First-principles data

When a substitutional molybdenum impurity at the aluminum site in 2H-aluminum nitride (charge +1, spin 1, about C3v symmetry, nucleus: Al with 4 N at 1.86 to 1.92 Å, 3.0 Å from the atom with the most spin, mean of 3 alike) is calculated with HSE06 (remark: the isotropic part lacks core polarization), the principal ²⁷Al hyperfine value (smallest in size) is 13.8 MHz, the principal ²⁷Al hyperfine value (middle in size) is 14.4 MHz and the principal ²⁷Al hyperfine value (largest in size) is 17.2 MHz. We ran HSE06 on a defect pair of a substitutional zinc impurity at the indium site and a substitutional aluminum impurity at the indium site in c-indium oxide (charge 0, spin 1/2, on the In site with 6 O at a mean 2.18 Å and the In site with 6 O at a mean 2.19 Å, about C1 symmetry, nucleus: Al with 6 O at 1.91 to 2.02 Å, part of the defect, 1.99 Å from the atom with the most spin) (remark: a lower, rearranged state exists; the isotropic part lacks core polarization) and found that its principal ²⁷Al hyperfine value (smallest in size) is -17.6 MHz, its principal ²⁷Al hyperfine value (middle in size) is -20.1 MHz and its principal ²⁷Al hyperfine value (largest in size) is -20.3 MHz. When gold in an interstitial position in alpha-alumina (charge 0, spin 1/2, about C1 symmetry, nucleus: Al with 5 O at 1.77 to 2.10 Å, 2.41 Å from the atom with the most spin) is calculated with HSE06 (remark: this charge is never the stable one; the isotropic part lacks core polarization), the principal ²⁷Al hyperfine value (smallest in size) is 83.8 MHz, the principal ²⁷Al hyperfine value (middle in size) is 83.9 MHz and the principal ²⁷Al hyperfine value (largest in size) is 100 MHz.